First-principles data

With LAK, we obtain for PbSi₅Ge₆ in P3m1 a density of states within about 0.4 eV of the Fermi energy of 0.109 states/eV per atom.
Calculations on a silicon dopant on an arsenic site in Sr₂AsH in P4/mmm (1 in every 8, with -1% equibiaxial strain parallel to (001) in the ordered crystal's frame) with PBEsol yield a density of states within about 0.4 eV of the Fermi energy of 0.108 states/eV per atom.
With LDA, we obtain for a hafnium dopant on a tantalum site (next to 2 As and 4 P) in Ta₂AsP in Imm2 (1-in-18 replacement) a density of states within about 0.4 eV of the Fermi energy of 0.236 states/eV per atom.
Calculations on a manganese dopant on a titanium site in ZrTi₂N₃ in Immm (25% Mn-doped) with r2SCAN yield a density of states within about 0.4 eV of the Fermi energy of 0.351 states/eV per atom, a spin polarization ratio near the Fermi energy of 4.12 %, a total magnetization of the cell of 4.567 μ_B and a maximum site-projected spin moment of 4.166 μ_B.
With TPSS, we obtain for Ca₂As₅P in Cm a density of states within about 0.4 eV of the Fermi energy of 0.092 states/eV per atom.
Calculations on an aluminum dopant on an iridium site in rutile-type IrO₂ (1-in-8 replacement) with PBE yield a density of states within about 0.4 eV of the Fermi energy of 0.465 states/eV per atom.
With r2SCAN, we obtain for a neutral As vacancy (site 5 of 5) in Ba7Ga4As9 in Pmmn (40-atom cell) a density of states within about 0.4 eV of the Fermi energy of 0.089 states/eV per atom.
With PBE, we obtain for a neutral gold vacancy (10-fold site) in Sc₃Au₃Ga₈ in C2/m (supercell of 28 atoms) a density of states within about 0.4 eV of the Fermi energy of 0.408 states/eV per atom.
Calculations on a neutral H interstitial in Li4Sr in P63/mmc (30-atom cell) with PBE yield a density of states within about 0.4 eV of the Fermi energy of 0.601 states/eV per atom.
Calculations on Sb substituting for Nb in Zr2TaNbN4 in Pmm2 (1 in 4) with r2SCAN yield a density of states within about 0.4 eV of the Fermi energy of 0.335 states/eV per atom.
With PBE, we obtain for a tin dopant on an indium site in Hf₃InN₄ in Pm-3m (1-in-4 replacement) a density of states within about 0.4 eV of the Fermi energy of 0.283 states/eV per atom.
Calculations on As substituting for Sn in AuSn in Cmcm (under -1.5% of biaxial strain in the (11-20) plane, 1 in 16) with r2SCAN yield a density of states within about 0.4 eV of the Fermi energy of 0.339 states/eV per atom.
With LDA, we obtain for bcc V a density of states within about 0.4 eV of the Fermi energy of 1.575 states/eV per atom, a Drude plasma energy ħω_p averaged over directions of 8.508 eV and a bulk resistivity × MFP, directional mean of 3.328 10⁻¹⁶ Ω m². Measurements on it find a plasma energy of 5.2 eV.
Calculations on neutral hydrogen at an interstitial site in TiHfCN in R3m (supercell of 28 atoms) with PBEsol yield a density of states within about 0.4 eV of the Fermi energy of 0.296 states/eV per atom.
Calculations on a calcium dopant on a strontium site in SrPtAs in P6₃/mmc (25% Ca-doped) with TPSS (remark: doubtful) yield a density of states within about 0.4 eV of the Fermi energy of 0.530 states/eV per atom.
With PBEsol, we obtain for HfMoAs₂ in Imm2 a density of states within about 0.4 eV of the Fermi energy of 0.277 states/eV per atom.
Calculations on a boron dopant on a carbon site in Si₂CGe in Pmn2₁ (25% B-doped) with PBEsol yield a density of states within about 0.4 eV of the Fermi energy of 0.103 states/eV per atom.
With PBEsol, we obtain for a neutral niobium vacancy in L12 NbZn₃ in Pm-3m (supercell of 32 atoms) a density of states within about 0.4 eV of the Fermi energy of 0.410 states/eV per atom.
Calculations on Hf₂Ti₆CN₇ in I4/mmm with PBEsol yield a density of states within about 0.4 eV of the Fermi energy of 0.373 states/eV per atom.
Calculations on a tin dopant on a titanium site in Hf₂ZrTi₂N₅ in C2/m (1-in-6 replacement) with PBEsol yield a density of states within about 0.4 eV of the Fermi energy of 0.339 states/eV per atom.
Calculations on an aluminum dopant on a tantalum site in 1T-TaSe₂ (11.1% Al-doped, under -3% (0001) epitaxial strain) with LDA yield a density of states within about 0.4 eV of the Fermi energy of 0.475 states/eV per atom.
Calculations on a neutral scandium-on-indium antisite in Sc₂Ni₂In in P4/mbm (supercell of 30 atoms) with PBEsol (remark: doubtful: the average over energy may be far from the value at the Fermi level itself, and can even change the other way) yield a density of states within about 0.4 eV of the Fermi energy of 0.735 states/eV per atom.
With PBEsol, we obtain for LaRhSi3 in I4mm a density of states within about 0.4 eV of the Fermi energy of 0.334 states/eV per atom.
Calculations on cubic ReO3 in Pm-3m with RPBE (remark: doubtful: the k-mesh, or the interpolation on it, may be too coarse) yield a density of states within about 0.4 eV of the Fermi energy of 0.260 states/eV per atom.